Calculated properties

compound; space group; theory; result
trigonal Ni2PtSn6; P-31m, no. 162; DFT-r2SCAN; "mean Bader charge (Ni) -0.62 e; mean Bader charge (Pt) -1.17 e; mean Bader charge (Sn) 0.40 e"
cubic MnCuAuGa; F-43m, no. 216; DFT-r2SCAN; "mean Bader charge (Mn) 0.86 e; mean Bader charge (Cu) -0.12 e; mean Bader charge (Au) -1.11 e; mean Bader charge (Ga) 0.37 e"
orthorhombic Au2InSn; Pmmn, no. 59; DFT-r2SCAN; "mean Bader charge (Au) -0.72 e; mean Bader charge (In) 0.75 e; mean Bader charge (Sn) 0.69 e"
SrRu4Bi12; Im-3; r2SCAN+rVV10; "mean Bader charge (Sr) 1.40 e; mean Bader charge (Ru) -0.48 e; mean Bader charge (Bi) 0.04 e"
rhombohedral Rb2TlGa3F12; R-3m, no. 166; DFT-r2SCAN; "mean Bader charge (Rb) 0.94 e; mean Bader charge (Tl) 0.90 e; mean Bader charge (Ga) 2.20 e; mean Bader charge (F) -0.78 e"
orthorhombic Fe4Ni3Pt; Pmma, no. 51; DFT-r2SCAN; "mean Bader charge (Fe) 0.44 e; mean Bader charge (Ni) -0.22 e; mean Bader charge (Pt) -1.09 e"
Ba2Pb(OH)6; R-3; r2SCAN+rVV10; "mean Bader charge (Ba) 1.64 e; mean Bader charge (Pb) 1.34 e; mean Bader charge (O) -1.34 e; mean Bader charge (H) 0.57 e"
hexagonal SrIrGa; P-6m2, no. 187; DFT-r2SCAN; "mean Bader charge (Sr) 1.40 e; mean Bader charge (Ir) -1.51 e; mean Bader charge (Ga) 0.12 e"
CdPa2O6; Immm; DFT-r2SCAN; "mean Bader charge (Cd) 1.42 e; mean Bader charge (Pa) 2.99 e; mean Bader charge (O) -1.23 e"
orthorhombic Ba3Pd3Sn; Cmcm, no. 63; DFT-r2SCAN; "mean Bader charge (Ba) 1.15 e; mean Bader charge (Pd) -0.99 e; mean Bader charge (Sn) -0.49 e"
orthorhombic KIn(SeO3)2; Pnma, no. 62; DFT-r2SCAN; "mean Bader charge (K) 0.88 e; mean Bader charge (In) 2.07 e; mean Bader charge (Se) 2.07 e; mean Bader charge (O) -1.18 e"
tetragonal Ba2NiRhSi2; P-4m2, no. 115; r2SCAN+rVV10; "mean Bader charge (Ba) 0.93 e; mean Bader charge (Ni) -0.35 e; mean Bader charge (Rh) -1.27 e; mean Bader charge (Si) -0.11 e"